Computed values

When a (001) slab of RaPd2P2 (I4/mmm) is calculated with r2SCAN, the surface energy is 0.71 J/m². We ran r2SCAN on LiTh2CCl2 (P-3m1) and found that its density is 7.51 g/cm³, its energy above competing phases is 24 meV/atom, its cohesive energy is 5.37 eV/atom and its states at Fermi level is 0.32 per eV per atom. When BaCI (P21/c) is calculated with HSE06, the theoretical band gap is 3.60 eV. We ran r²SCAN+rVV10 on a (112) slab of YFeRhSi2 (I-4m2) (spin-unpolarized) and found that its surface energy is 2.34 J/m². We ran rev-vdW-DF2 on a (051) slab of NaTl3OBr2 (Imm2) and found that its surface energy is 0.15 J/m². When CaThGe3 (Pmma) is calculated with r2SCAN, the density is 6.67 g/cm³, the energy above competing phases is 86 meV/atom, the cohesive energy is 4.55 eV/atom and the states at Fermi level is 0.30 per eV per atom. When half-Heusler YPdSb (F-43m) is calculated with r²SCAN+rVV10, the net moment is 0.00 μB per atom. We ran r2SCAN on Hf2Al (I4/mcm) and found that its density is 10.50 g/cm³, its energy above competing phases is 37 meV/atom, its cohesive energy is 5.75 eV/atom and its states at Fermi level is 0.87 per eV per atom. As measured, it has a density of 10.283 g/cm³ (X-ray). We ran PBE bands corrected to HSE06 with PBE electron-phonon scattering, in an energy-diffusion equation on a 10 µm thick 2H-Al3GaN4 layer with a doping concentration of 2 × 10¹⁵ cm⁻³ and found that its field at which electrons ionise 10⁴ times per cm is 6.00 MV/cm. We ran PBEsol on Si: the Si(001) surface with 2 P, 1 Si and 1 H added, structure bccd73 and found that its energy from the start is -0.22 eV. When ZrIn3 (I4/mmm) is calculated with r2SCAN, the density is 8.08 g/cm³, the energy above competing phases is -15 meV/atom, the cohesive energy is 3.56 eV/atom and the states at Fermi level is 0.32 per eV per atom. We ran r²SCAN+rVV10 on Li3AlTe3 (P1) and found that its volume is 26.2 Å³ per atom.